[r2SCAN] BaCa2Mg in #99: bare conduction-electron plasma energy E_p = 2.63 eV, smallest principal value of unscreened ħω_p = 2.18 eV, lowest plasmon frequency = 8.29 eV, plasmonic figure of merit −ε′/ε″ at 633 nm = 1.1, fraction of incident sunlight absorbed by an opaque specimen = 32 %, visible light transmission (VLT) through a 10 nm film = 55 %
[r2SCAN] Ni5Ir in #65: bare conduction-electron plasma energy E_p = 5.50 eV, smallest principal value of unscreened ħω_p = 4.99 eV, plasmonic figure of merit −ε′/ε″ at 633 nm = 0.55, fraction of incident sunlight absorbed by an opaque specimen = 27 %, visible light transmission (VLT) through a 10 nm film = 16 %, bandwidth of hyperbolic dispersion = 0.00 eV
[r2SCAN] Sr3Ca12Al in P4/mmm: bare conduction-electron plasma energy E_p = 2.51 eV, smallest principal value of unscreened ħω_p = 2.19 eV, lowest plasmon frequency = 4.39 eV, above-plasmon transparency window width = 0.00 eV, plasmonic figure of merit −ε′/ε″ at 633 nm = 1.7, fraction of incident sunlight absorbed by an opaque specimen = 29 %
[r2SCAN] CaMgCuAl in #12: bare conduction-electron plasma energy E_p = 4.85 eV, smallest principal value of unscreened ħω_p = 3.92 eV, lowest plasmon frequency = 11.95 eV, plasmonic figure of merit −ε′/ε″ at 633 nm = 1.0, fraction of incident sunlight absorbed by an opaque specimen = 25 %, visible light transmission (VLT) through a 10 nm film = 32 %
[r2SCAN] Pd5SnBi in #123: bare conduction-electron plasma energy E_p = 4.19 eV, plasmonic figure of merit −ε′/ε″ at 633 nm = 0.45, fraction of incident sunlight absorbed by an opaque specimen = 37 %, visible light transmission (VLT) through a 10 nm film = 25 %, bandwidth of hyperbolic dispersion = 0.00 eV, ⟨ε_2^inter⟩ (800–2500 nm) = 42
[r2SCAN] Y5Ru2In2 in #64: bare conduction-electron plasma energy E_p = 2.23 eV, smallest principal value of unscreened ħω_p = 1.61 eV, lowest plasmon frequency = 12.48 eV, plasmonic figure of merit −ε′/ε″ at 633 nm = 0.31, fraction of incident sunlight absorbed by an opaque specimen = 39 %, visible light transmission (VLT) through a 10 nm film = 27 %
[r2SCAN] Cu4Zn2Ge in #65: bare conduction-electron plasma energy E_p = 7.21 eV, smallest principal value of unscreened ħω_p = 6.93 eV, lowest plasmon frequency = 13.98 eV, plasmonic figure of merit −ε′/ε″ at 633 nm = 1.1, fraction of incident sunlight absorbed by an opaque specimen = 24 %, visible light transmission (VLT) through a 10 nm film = 26 %
[r2SCAN] Ca3Rh2Ge4 in C2/m: bare conduction-electron plasma energy E_p = 3.12 eV, smallest principal value of unscreened ħω_p = 2.32 eV, lowest plasmon frequency = 15.01 eV, fraction of incident sunlight absorbed by an opaque specimen = 49 %, visible light transmission (VLT) through a 10 nm film = 30 %, bandwidth of hyperbolic dispersion = 0.00 eV
[r2SCAN] TaNbMo in #107: bare conduction-electron plasma energy E_p = 6.93 eV, smallest principal value of unscreened ħω_p = 5.63 eV, lowest plasmon frequency = 10.53 eV, plasmonic figure of merit −ε′/ε″ at 633 nm = 0.05, fraction of incident sunlight absorbed by an opaque specimen = 34 %, visible light transmission (VLT) through a 10 nm film = 19 %
[r2SCAN] Ir2Ge3 in #167: bare conduction-electron plasma energy E_p = 3.44 eV, smallest principal value of unscreened ħω_p = 2.73 eV, fraction of incident sunlight absorbed by an opaque specimen = 51 %, visible light transmission (VLT) through a 10 nm film = 25 %, ⟨ε_2^inter⟩ (800–2500 nm) = 18
[r2SCAN] NbRh6Sn in P4/mmm: bare conduction-electron plasma energy E_p = 4.63 eV, smallest principal value of unscreened ħω_p = 3.94 eV, lowest plasmon frequency = 21.07 eV, fraction of incident sunlight absorbed by an opaque specimen = 34 %, visible light transmission (VLT) through a 10 nm film = 10 %, bandwidth of hyperbolic dispersion = 0.00 eV
[r2SCAN] LaY4S5 in #71: bare conduction-electron plasma energy E_p = 6.11 eV, smallest principal value of unscreened ħω_p = 5.94 eV, lowest plasmon frequency = 2.97 eV, above-plasmon transparency window width = 0.00 eV, plasmonic figure of merit −ε′/ε″ at 633 nm = 3.0, fraction of incident sunlight absorbed by an opaque specimen = 25 %
[r2SCAN] triiron aluminide in #225: bare conduction-electron plasma energy E_p = 6.50 eV, plasmonic figure of merit −ε′/ε″ at 633 nm = 0.14, fraction of incident sunlight absorbed by an opaque specimen = 38 %, visible light transmission (VLT) through a 10 nm film = 25 %, ⟨ε_2^inter⟩ (800–2500 nm) = 14
[r2SCAN] NbPt12Zn3 in #123: bare conduction-electron plasma energy E_p = 4.15 eV, smallest principal value of unscreened ħω_p = 3.27 eV, plasmonic figure of merit −ε′/ε″ at 633 nm = 0.13, fraction of incident sunlight absorbed by an opaque specimen = 36 %, visible light transmission (VLT) through a 10 nm film = 13 %, bandwidth of hyperbolic dispersion = 0.00 eV
[r2SCAN] Mg2NiPt in Fm-3m: bare conduction-electron plasma energy E_p = 4.56 eV, lowest plasmon frequency = 14.98 eV, plasmonic figure of merit −ε′/ε″ at 633 nm = 0.76, fraction of incident sunlight absorbed by an opaque specimen = 30 %, visible light transmission (VLT) through a 10 nm film = 30 %, ⟨ε_2^inter⟩ (800–2500 nm) = 58
[r2SCAN] Mg4In3 in #71: bare conduction-electron plasma energy E_p = 8.23 eV, smallest principal value of unscreened ħω_p = 7.58 eV, lowest plasmon frequency = 11.68 eV, plasmonic figure of merit −ε′/ε″ at 633 nm = 1.3, fraction of incident sunlight absorbed by an opaque specimen = 16 %, visible light transmission (VLT) through a 10 nm film = 14 %